Computed values

calcite CaCO₃ (R3̄c) (P = 10 GPa) was studied in r²SCAN+rVV10 (remark: doubtful), where its mean electron mass equals 1.76 electron masses.
zinc-blende AlAs (F-43m) (at 1.5 GPa) was studied in WC, where its mean electron mass equals 0.31 electron masses. As measured, AlAs (F-43m) at ambient pressure has an electron mass of 0.71 m_e (low temperature).
ScAlN₂ (R3m) (+1% [11̄00] uniaxial strain, lateral dimensions fixed) was studied in PBE (remark: doubtful), where its mean electron mass equals 1.75 electron masses.
MgZnO₂ (P3m1) was studied in PBEsol, where its mean electron mass equals 0.24 electron masses.
Within GFN1-xTB (tight binding), cubic BAs (F4̄3m) (+2.4% (111) biaxial strain, out-of-plane dimension fixed) is found to have a mean electron mass of 0.37 electron masses.
Within r²SCAN, beta-NaN₃ is found to have a mean electron mass of 1.49 electron masses.
GeSi₃ (P3m1) (-0.5% axial strain in the [0001] direction) was studied in GFN1-xTB (tight binding), where its mean electron mass equals 0.30 electron masses.
Within r²SCAN, stishovite (SiO2) (P42/mnm) (at 4 GPa) is found to have a mean electron mass of 0.45 electron masses. Experiment gives SiO2 (amorphous) an electron mass of 0.5 m_e (film, tunnelling effective mass, thermally grown thin oxide, Fowler-Nordheim tunnelling).
Cs3KBr4 (Pm-3m) was studied in PBEsol, where its mean electron mass equals 0.38 electron masses.
Within SCAN, B2 CsI is found to have a mean electron mass of 0.30 electron masses. Experiment gives it an electron mass of 0.96 m_e (CsCl type, polaron mass).
zinc-blende ZnS (+0.8% biaxial strain parallel to (001)) was studied in r²SCAN+D3(BJ), where its mean electron mass equals 0.20 electron masses. Measurements on unstrained ZnS (cubic, F-43m) find an electron mass of 0.34 m_e.
Within optB88-vdW, SrF₂ (Fm3̄m) (same cell size and shape as HgF₂) is found to have a mean electron mass of 0.51 electron masses.
Within GLLB-SC, Ba₃SrN₂Br₂ (Pm) (remark: doubtful) is found to have a mean electron mass of 0.63 electron masses.
Within LDA, BeZnS₂ (P3m1) is found to have a mean electron mass of 0.45 electron masses.
cristobalite-type BPO₄ (+1.5% biaxial strain parallel to (001)) was studied in LDA, where its mean electron mass equals 0.67 electron masses.
GaAl₂P₃ (I4̄m2) (-0.8% axial strain in the [001] direction) was studied in PBEsol (remark: doubtful), where its mean electron mass equals 0.34 electron masses.
Within PBE, rock-salt CaO (Fm3̄m) (+1.2% biaxial strain parallel to (001)) is found to have a mean electron mass of 0.59 electron masses. Measurements on unstrained CaO (phase not stated) find an electron mass of 0.68 m_e (700 to 800 K, polaron, Hall mobility).
Within GLLB-SC, zinc-blende SiGe (F-43m) (+0.5% biaxial strain in the (001) plane) is found to have a mean electron mass of 0.28 electron masses.
anatase TiO₂ (I4₁/amd) (P = 7.5 GPa) was studied in PBEsol, where its mean electron mass equals 0.52 electron masses. In experiments on TiO2 (anatase, I41/amd) at ambient pressure, the electron mass is 1 m_e (single crystal).
cubic K₃Bi (Fm3̄m) was studied in LDA, where its mean electron mass equals 0.07 electron masses.
Within PBEsol, MgZn₂Te₃ (P3m1) (same cell size and shape as MgCd₂Te₃) is found to have a mean electron mass of 0.07 electron masses.
YScN₂ (P3m1) was studied in r²SCAN, where its mean electron mass equals 0.67 electron masses.
cubic antiperovskite K₃BrO (same cell size and shape as K₃AuO) was studied in PBEsol, where its mean electron mass equals 0.34 electron masses.
HAlO2 (Pmn21) was studied in r²SCAN+rVV10, where its mean electron mass equals 0.40 electron masses.
CdCO₃ (R3̄c) (same cell size and shape as ZnCO₃) was studied in PBE, where its mean electron mass equals 0.73 electron masses.
InGa2AlAs4 (P-4m2) (on the lattice of InGa2AlP4) was studied in PBE+D4 (remark: doubtful), where its mean electron mass equals 0.10 electron masses.
rosiaite (PbSb₂O₆) (+1% biaxial strain parallel to (0001)) was studied in PBEsol, where its mean electron mass equals 0.41 electron masses.
Within PBEsol, GaAl₂N₃ (I4/mmm) (-1.5% biaxial strain parallel to (100)) is found to have a mean electron mass of 0.46 electron masses.
Within vdW-DF2, Pb₂MoWO₈ (I4̄) is found to have a mean electron mass of 1.27 electron masses.
T2-MgAl₂C₂ (+1.6% biaxial strain parallel to (112̄0)) was studied in PBE+D3(BJ), where its mean electron mass equals 0.36 electron masses.
zinc-blende AlP (F-43m) (+1% biaxial strain in the (001) plane) was studied in revPBE+D3 (remark: doubtful: the result may have an error that comes from the set-up or the analysis), where its mean electron mass equals 0.35 electron masses.
Within AM05, 2H-AlN (-0.75% biaxial strain parallel to (0001)) is found to have a mean electron mass of 0.30 electron masses.